First-principles data

Ti₄TaCrGe₄ (P3m1, no. 156) by HSE06 -> mean density of states in a window of roughly ±0.2 eV centred on E_F 0.347 states/eV per atom, spin polarization near the Fermi level 6.69 %, maximum site-projected spin moment 3.756 Bohr magnetons
Mn₂Fe₃Zn₄ (P3̄m1, no. 164), pressurized to 12 GPa by PBEsol -> mean density of states in a window of roughly ±0.2 eV centred on E_F 0.714 states/eV per atom, spin polarization near the Fermi level -3.02 %, maximum site-projected spin moment 2.671 Bohr magnetons